Computed values

r²SCAN on HSE06 geometries predicts that a complex of an yttrium dopant on an aluminum site and an oxygen self-interstitial in corundum (Al₂O₃) (charge +1, spin 1/2, about C1 symmetry, nucleus: O with 4 Al at 1.86 to 2.03 Å, 2.33 Å from the atom with the most spin) has a ¹⁷O nuclear quadrupole coupling e²Qq/h of 1.38 MHz and a Voronoi atomic spin population ρ of 0.120 electrons.